Computed values

When CH2C(O)O adsorbed on Ir(111) already carrying 9.7 O adatoms per square nanometre (cell cross-section 1.03 nm^2) is calculated with optB88-vdW//rev-vdW-DF2 (remark: the same calculation in rev-vdW-DF2 missed its lab check on clean surfaces; the layer rearranges into a higher form than its reference, and a lower one may exist; the search may have missed a lower arrangement of the layer), the energy of formation from CH4(g), H2O(g) and H2(g) is 3.39 eV and the change in adsorption energy relative to the clean surface (positive = weaker binding) is 1.19 eV.
When one extra H2O molecule (intact or dissociated into two OH groups) in amorphous In-Ga-Zn-O (In:Ga:Zn = 2:1:3) (at a site beside a void where it rests at charge 0 as two hydroxyls, with O bonded to Zn at 2.03 Å, Zn at 2.23 Å, In at 2.27 Å, and O bonded to Ga at 1.89 Å, Zn at 1.99 Å, Zn at 2.20 Å, Fermi level at the conduction band minimum, against water vapour) is calculated with r2SCAN meta-GGA (remark: a learned potential made the glass; not checked against measurements, and a related check on crystals missed; without dispersion; one site in one model; includes a lasting rearrangement of the glass), the energy required to form the defect in charge state 0 is -1.43 eV.
We ran HSE06 (relaxed in HSE06) on interstitial fluorine in amorphous indium gallium zinc oxide (In:Ga:Zn = 10:1:1) (site where it relaxes to a fluoride ion in the -1 charge state, d(F–Zn) = 2.05 Å, d(F–In) = 2.33, 2.35 Å, EF = EC, μ_F = ½E(F2)) (remark: a learned potential made the glass; not checked against measurements; one site in one model) and found that its energy required to form the defect in charge state -1 is -2.60 eV.
We ran r2SCAN+rVV10//rev-vdW-DF2 on adsorbed BH on Co(0001) (remark: the same calculation in rev-vdW-DF2 missed its lab check) and found that its E_f (vs. BH3(g), H2(g)) is -1.02 eV.
When atomic oxygen adsorbed on rhodium (111) with CO preadsorbed at 5.7 per nm² (cell cross-section 1.57 nm^2) is calculated with RPBE//rev-vdW-DF2 (remark: the same calculation in rev-vdW-DF2 missed its lab check on clean surfaces), the E_f (vs. H2O(g), H2(g)) is 0.87 eV.
We ran rev-vdW-DF2 on adsorbed CH2NH2 on Si-terminated CoSi2(111) (remark: this method missed its lab check) and found that its energy of formation from CH4(g), NH3(g) and H2(g) is 0.79 eV.
When Ti(cyclo[CCHCHCHCH])(N(CH3)2)3 adsorbed on Al-terminated γ-TiAl(110) is calculated with r2SCAN+rVV10//rev-vdW-DF2 (remark: the same calculation in rev-vdW-DF2 missed its lab check; the slab's lower magnetic state isn't used), the ΔEf [Ti(s), CH4(g), NH3(g), H2(g) reference] is 9.71 eV.
We ran r2SCAN meta-GGA on O at an interstitial site in amorphous In-Zn oxide (In:Zn = 5:1 at. ratio) (Fermi level at the CBM, chemical potential set by ½O2, site forming a peroxide-type O–O dimer in the 0 charge state, with In neighbors at 2.11 and 2.17 Å from one atom and 2.12 and 2.16 Å from the other) (remark: a learned potential made the glass; not checked against measurements, and a related check on crystals missed; a single hole may be bound too weakly; one site in one model; includes a lasting rearrangement of the glass; a lower form of another sort isn't counted) and found that its energy required to form the defect in charge state -1 is 0.88 eV.
When SiClI2 adsorbed on the Si/Ti-terminated Ti5Si3(0001) surface is calculated with optB88-vdW//rev-vdW-DF2 (remark: the same calculation in rev-vdW-DF2 missed its lab check; the program warned about an electronic state; some starts fell apart, so it may be short-lived), the formation energy with HCl(g), SiH4(g), HI(g) and H2(g) as reference species is -5.38 eV.
When Ti(CH2)(CH3)Cp2 adsorbed on Si-terminated TiSi(210) (axes b < c < a) is calculated with r2SCAN+rVV10//rev-vdW-DF2 (remark: the same calculation in rev-vdW-DF2 missed its lab check), the formation energy with Ti(s), CH4(g) and H2(g) as reference states is 11.48 eV.
We ran HSE06 hybrid DFT on one extra H2O molecule (intact or dissociated into two OH groups) in amorphous In-Ga-Zn-O (In:Ga:Zn = 1:2:1) (mean over sites beside voids, Fermi level at the conduction band minimum, against water vapour) (remark: a learned potential made the glass; not checked against measurements, and a related check on crystals missed; without dispersion) and found that its formation energy (charge 0, as two hydroxyls) is -0.92 eV and its formation energy (charge 0, as a whole molecule) is -0.40 eV.
We ran HISS on interstitial F in amorphous In-Ga oxide (In:Ga = 2:1) (mean over sites, Fermi level at the conduction band minimum, against ½F2) (remark: a learned potential made the glass; not checked against measurements) and found that its energy required to form the defect in charge state -1 is -3.49 eV.
When TiH(NH2)F adsorbed on the N/Ti-terminated TiN(100) surface is calculated with optB88-vdW//rev-vdW-DF2 (remark: the same calculation in rev-vdW-DF2 missed its lab check), the ΔEf [Ti(s), HF(g), NH3(g), H2(g) reference] is -3.65 eV.
We ran r2SCAN+rVV10//rev-vdW-DF2 on adsorbed N(CH3)2 on Si-terminated NbSi2(10-12) (remark: the same calculation in rev-vdW-DF2 missed its lab check) and found that its energy of formation from CH4(g), NH3(g) and H2(g) is 0.69 eV.
We ran HSE06 hybrid DFT on H interstitial near the SiO2–Si(110) interface (0.0 Å into the Si from interface 2, bonded to 1 O at charge +1, bonded to 1 Si at charge -1, Fermi level at the VBM of Si, against H2 molecules) (remark: one site in one model; not checked against measurements) and found that its formation energy of the -1 charge state is 2.12 eV.
We ran HSE06 hybrid DFT on an N vacancy near the interface of Si3N4 on the polar faces of Al0.25Ga0.75N (2.3 Å into the amorphous Si3N4 from interface 2, the N face, (000-1), of Al0.25Ga0.75N against Si3N4, at a site bonded to 3 Si, Fermi level at the VBM of Al0.25Ga0.75N, against N2 molecules) (remark: one site in one model; a nearby site is lower; a lower state of another sort isn't counted; the defect moves or rebonds away from this site; not checked against measurements) and found that its formation energy of the +1 charge state is 0.08 eV and its formation energy of the 0 charge state is 3.12 eV.
When adsorbed Pt(CH2CHCH2)(CH2CCH2) on Pt(111) is calculated with optB88-vdW//rev-vdW-DF2 (remark: the same calculation in rev-vdW-DF2 missed its lab check), the formation energy with Pt(s), CH4(g) and H2(g) as reference states is 4.77 eV.
When Al(CH3)F adsorbed on the Al/Ir-terminated IrAl(110) surface is calculated with RPBE//rev-vdW-DF2 (remark: the same calculation in rev-vdW-DF2 missed its lab check), the ΔEf [Al(s), CH4(g), HF(g), H2(g) reference] is -2.14 eV.
When interstitial F in amorphous In-Zn oxide (In:Zn = 1:3) (at a site where it rests at charge -1 as a fluoride ion, with F bonded to Zn at 2.09 Å, Zn at 2.10 Å, Zn at 2.21 Å, Fermi level at the conduction band minimum, against ½F2) is calculated with HISS (remark: a learned potential made the glass; not checked against measurements; one site in one model), the energy required to form the defect in charge state -1 is -3.41 eV.
We ran rev-vdW-DF2 on SiHF2 on the Si-terminated (021) facet of TiSi2 in the C49 structure (axis convention a < c < b) (remark: this method missed its lab check) and found that its energy of formation from HF(g), SiH4(g) and H2(g) is -3.19 eV.
When a-InGaZnO (In:Ga:Zn = 4:1:1) with one O atom replaced by N (O site coordinated by one Ga (1.98 Å), one Zn (2.05 Å) and two In (2.11, 2.21 Å) in the pristine host, Fermi level at CBM, relative to ½N2 and ½O2) is calculated with HSE06 hybrid DFT (remark: a learned potential made the glass; not checked against measurements, and a related check on crystals missed; a single hole may be bound too weakly; one site in one model; may include the glass's own relaxation), the energy required to form the defect in charge state 0 is 4.99 eV.
We ran rev-vdW-DF2 on CH3C(CH2)2NH2 adsorbed on Mo/N-terminated β-Mo2N(001) (remark: this method missed its lab check) and found that its energy of formation from CH4(g), NH3(g) and H2(g) is 1.37 eV.
When V_O near the interfaces of a HfO2/SiO2 bilayer on Si(001) (2.7 Å into the amorphous SiO2 from interface 2, the first interface of SiO2 with HfO2, at a site bonded to 2 Si, Fermi level at the VBM of Si, against O2 molecules) is calculated with HISS (remark: one site in one model; not checked against measurements), the formation energy of the 0 charge state is 5.75 eV.
When interstitial O in amorphous Ga-Zn oxide (Ga:Zn = 2:1) (at a site where it rests at charge 0 as a peroxide ion, with O bonded to Zn at 1.94 Å, Ga at 2.20 Å, and O bonded to Ga at 1.90 Å, Zn at 2.00 Å, Fermi level at the conduction band minimum, against ½O2) is calculated with DD-PBE0 (remark: a learned potential made the glass; not checked against measurements, and a related check on crystals missed; one site in one model), the energy required to form the defect in charge state 0 is 1.07 eV and the energy required to form the defect in charge state -2 is -2.56 eV.
We ran r2SCAN+rVV10//rev-vdW-DF2 on a CH3C(CH2)N surface species on NiSi(010) with Ni and Si in the outermost layer (axis lengths b < a < c) (remark: the same calculation in rev-vdW-DF2 missed its lab check) and found that its energy of formation from CH4(g), NH3(g) and H2(g) is 2.07 eV.
When H at an interstitial site in amorphous Ga-Zn oxide (Ga:Zn = 1:2 at. ratio) (average for 6 sites where 1 Ga and 2 Zn surround the hydroxyl oxygen, Fermi energy at the conduction band edge, chemical potential set by ½H2) is calculated with HSE06 hybrid DFT (remark: a learned potential made the glass; not checked against measurements), the energy required to form the defect in charge state +1 is -0.26 eV.
We ran RPBE//rev-vdW-DF2 on iridium adatom on Si-terminated IrSi(011) (axes chosen so that b < a < c) (remark: the same calculation in rev-vdW-DF2 missed its lab check) and found that its ΔEf (reference: Ir(s)) is 1.08 eV.
We ran r2SCAN+rVV10//rev-vdW-DF2 on atomic Cu adsorbed on Al-terminated θ-CuAl2(001) precovered with 8.2 Cl per nm² (cell cross-section 1.46 nm^2) (remark: the same calculation in rev-vdW-DF2 missed its lab check on clean surfaces; the surface itself rearranges; an adsorbed atom has sunk below the surface) and found that its ΔEf (reference: Cu(s)) is -0.31 eV and its change in adsorption energy relative to the clean surface (positive = weaker binding) is -0.71 eV.
We ran r2SCAN meta-GGA on interstitial H near the interfaces of the ZrO2/SiO2 stack on Si(001) (1.0 Å into the Si from interface 1, the upper (001) face of Si against SiO2, bonded to 2 Si at charge +1, bonded to 1 Zr at charge -1, Fermi level at the VBM of Si, against H2 molecules) (remark: one site in one model; not checked against measurements) and found that its formation energy of the +1 charge state is 0.72 eV.
When adsorbed CNH on Ru(10-15) is calculated with RPBE//rev-vdW-DF2 (remark: the same calculation in rev-vdW-DF2 missed its lab check), the energy of formation from CH4(g), NH3(g) and H2(g) is 1.17 eV.
When Mo* on Mo(110) in the presence of 23.2 preadsorbed B* per nm² (cell cross-section 1.12 nm^2) is calculated with optB88-vdW//rev-vdW-DF2 (remark: the same calculation in rev-vdW-DF2 missed its lab check on clean surfaces), the ΔEf (reference: Mo(s)) is -0.48 eV and the change in adsorption energy relative to the clean surface (positive = weaker binding) is -1.51 eV.
When N on O's site in amorphous In2O3 (mean over sites, Fermi level at the conduction band minimum, against ½N2 and ½O2) is calculated with HISS (remark: a learned potential made the glass; not checked against measurements, and a related check on crystals missed), the energy required to form the defect in charge state +1 is 5.60 eV and the energy required to form the defect in charge state -1 is 4.19 eV.